| Compound | Symmetry | Functional | Remark | Net moment [μB per atom] |
|---|---|---|---|---|
| titanium diarsenide (TiAs2) | Pnnm | r2SCAN | - | 0.00 |
| CsPbOF | P4/nmm | r²SCAN+rVV10 | - | 0.00 |
| Ta3K2Se6 | P-62m | PBE | - | 0.00 |
| dilithium oxide (Li2O) | Fm-3m | r2SCAN | - | 0.00 |
| MgLu2Se4 | R-3m | r2SCAN | - | 0.00 |
| SnPbRh4Th4 | Pmmm | r2SCAN | - | 0.00 |
| ScCoCa3O6 | R-3c | r²SCAN+U | - | 0.00 |
| Sn3SrS4 | R3m | r²SCAN+rVV10 | - | 0.00 |
| KLiTe | P4/nmm | r²SCAN+rVV10 | - | 0.00 |
| RhNb | Pmma | r²SCAN+rVV10 | - | 0.00 |
| PbSeO3 | P21/m | r2SCAN | - | 0.00 |
| Cu5CsTeSe2 | Pm | r2SCAN | - | 0.00 |
| cubic perovskite rubidium magnesium hydride | - | r2SCAN | - | 0.00 |
| SrSiO3 | Pm-3m | r2SCAN | - | 0.00 |
| rubidium dititanate (Rb2Ti2O5) | C2/m | r2SCAN | - | 0.00 |
| GaRh3La2 | R-3m | r²SCAN+rVV10 | - | 0.00 |
| lanthanum orthoniobate (LaNbO4) | I4_1/a | r2SCAN | - | 0.00 |
| Pd3Na2Ge | R-3m | r²SCAN+rVV10 | - | 0.00 |
| MgRh3Te6 | P-31m | r2SCAN | - | 0.00 |
| Ni2SbAs2P | Pm | r2SCAN | - | 0.00 |
| LiBa2IrP | P63/mmc | PBE | - | 0.20 |
| GaAlPSe | P-3m1 | optB86b-vdW | - | 0.00 |
| InZnNi4Tm2 | Pmm2 | PBEsol | 4f moments left out | 0.00 |
| Rh2CsSe2 | I4/mmm | PBE | - | 0.20 |
| rock salt caesium hydride | - | r2SCAN | - | 0.00 |
| lutetium orthoaluminate (LuAlO3) | R-3 | r2SCAN | - | 0.00 |
| Rh6TlSb4 | P-6m2 | r2SCAN | - | 0.00 |
| Rh2NbScAs2 | P2_1/m | PBEsol | - | 0.00 |
| Pd4YSrBa2 | Pmm2 | r2SCAN | - | 0.00 |
| K4NaAlS4 | I222 | r2SCAN | - | 0.00 |
| SrMg2Bi2 | P-3m1 | r2SCAN | - | 0.00 |
| CoTh2Si3 | Imm2 | r²SCAN+rVV10 | - | 0.00 |